First-principles data

BaCuSi (P2₁3, #198); r²SCAN; net magnetic moment μ 0.0 Bohr magnetons per atom
Pb₅S₂Br₆ (C2/m, #12), (201̄) facet; r2SCAN+rVV10; surface energy per unit area 0.2 J/m^2
orthorhombic perovskite GdGaO₃; r2SCAN (on a learned potential's structures, which DFT didn't relax again where its forces were small, with any size correction from that potential's own relaxations) (remark: here with no correction for the supercell's size); diffusion barrier of oxygen vacancies along the easiest route 0.52 eV
La₂AgP₂O (C2/m, #12); HSE06; computed minimum vertical gap between the valence and conduction bands 0.63 eV; computed fundamental gap including spin–orbit effects 0.57 eV
CaCN₂ (R3̄m, #166); DD-r2SCANH; computed E_gap 6.1 eV
Ti₂TaC₃ (Immm, #71), (130) facet; r²SCAN (remark: on (130), with the saddle 0.14 eV below the gas); r2SCAN E_act for surface dissociation of H₂O (gas-phase initial state) 0.00 eV
NiPdSi₂ (P2₁/m, #11), (011) facet, slab: large; the study of adsorption in BEEF-vdW (on RPBE's structures); BEEF-vdW ensemble uncertainty in the H adsorption energy 0.09 eV; BEEF-vdW ensemble uncertainty in the S adsorption energy 0.11 eV; Bayesian error estimate (BEEF-vdW) for the difference in hydrogen and sulfur adsorption energies 0.12 eV
chalcopyrite-type ZnSiP₂; DD-r2SCANH with spin-orbit coupling; computed E_gap 2.1 eV [measured: band gap = 2.1 eV (chalcopyrite)]
langasite-type Ca₃Ga₃TaSi₂O₁₄, (022̄1) facet; r²SCAN; surface energy per unit area 1.2 J/m^2
BaBiSb (P2₁/m, #11); r2SCAN+rVV10; shear modulus μ 18 GPa; modulus of elasticity in tension 46 GPa
NbPtSi (Pnma, #62), (011) facet; r²SCAN; surface energy per unit area 2.2 J/m^2
CeRhZn₂ (Cmcm, #63), (100) facet; r²SCAN; workfunction 3.3 eV